DFT results

Calculations on a surface Cu atom (bonded to 9 Cu, and to F of the adsorbate; level with the adsorbate-free surface's top heavy atom; one of 4 alike) beside reacted F2 (split into 2 × F (on Cu)) on pristine Cu(111) (coverage 1.14 per nm²) with RPBE ΔSCF on r2SCAN+rVV10 geometries (remark: its lab check passed, but had no case like this; other products may be lower) yield a core-level Cu 2p3/2 binding energy (from the Fermi level, calibrated to one measured line) of 932.35 eV and a core-level Cu 2p3/2 binding-energy shift (relative to the substrate's own line) of -0.46 eV.